* Ag2ZnSnS3Te (P1), chlorine incorporated on the tellurium sublattice, 1 in 5: r²SCAN+rVV10 (remark: doubtful: it includes the strain energy of another functional's geometry) energy of substitution -0.9 eV
* HfTi3C2N2 (P4/mmm), neutral vacancy on the titanium sublattice (next to 2 C and 4 N), 32-atom cell: PBEsol density of electronic states g(E) within roughly 0.4 eV on either side of the Fermi level 0.252 states/eV per atom
* Hf2TiSnS8 (P3m1), neutral titanium antisite on the hafnium site (site 1 of 2), 36-atom cell, from the pure elements: optB86b-vdW (remark: doubtful: it includes the strain energy of another functional's geometry) formation energy 1.0 eV
* Ru2CoAg (P3m1): PBEsol (remark: without LO-TO splitting) highest Γ-point phonon frequency 291 cm-1
* Cd2Hg4Zn6Te3Se9 (Fmm2): MACE-MPA-0 (machine-learned potential) G_VRH 16.83 GPa, polycrystalline Young's modulus (Hill) 44.86 GPa, maximum zone-centre vibrational frequency of the computational cell 196.4 cm-1, mixing energy relative to CdHg2Zn3Se6 and CdHg2Zn3Te6 in the Pmm2 structure 11.84 meV atom⁻¹, Poisson's ratio (Hill) 0.333, isotropic aggregate VP 3.316 km/s
* AgBrCl (Cm): r²SCAN+D3(BJ) density of electronic states g(E) within roughly 0.2 eV on either side of the Fermi level 0.732 states/eV per atom, mean carrier speed at the Fermi energy 3.194 10⁵ m/s
* Co6GaAl5 (Cmmm), neutral gallium antisite on the aluminum site (site 3 of 3), 36-atom cell, from the pure elements: r2SCAN formation energy 0.7 eV
* ordered AlP0.6As0.4 (Cm), (0 1 0)-oriented surface, 3.9 Å film: PBEsol computed minimum direct band gap 2.182 eV
* MnCu3Al6 (P3m1), mercury incorporated on the aluminum sublattice (site 3 of 6), 1 in 24: PBEsol (remark: doubtful) total magnetic moment per cell 5.85 Bohr magnetons
* NiAs-type NbS, (11-20)-oriented surface, 9.8 Å film: MACE-MPA-0 (machine-learned potential) γ_surf 0.9 J m-2
* InCdTiCl6 (P312): r²SCAN+rVV10 (remark: doubtful: it includes the strain energy of another functional's geometry) formation enthalpy -1.5 eV atom⁻¹
* MgZnS2 (Pnma): PBEsol volume per atom 20 Å3/atom
* ZnCdHg2Te4 (P-42m): r2SCAN volume per atom 34 Å3/atom
* Sc10Sb5As3Se2 (Pm): PBEsol formation enthalpy -1.2 eV atom⁻¹
* SrHF (P4/nmm), (1 0 0)-oriented surface, 14.3 Å film: LAK (remark: doubtful: it includes the strain energy of another functional's geometry) γ_surf 0.6 J m-2
* Ba2Al3GaSe8 (Pm): PET-MAD-S 1.6 (machine-learned potential) G_VRH 18.04 GPa, polycrystalline Young's modulus (Hill) 45.15 GPa, maximum zone-centre vibrational frequency of the computational cell 439.2 cm-1, mixing energy relative to BaGa2Se4 and BaAl2Se4 in the Cccm structure 0.660 meV atom⁻¹, Poisson's ratio (Hill) 0.251, isotropic aggregate VP 3.558 km/s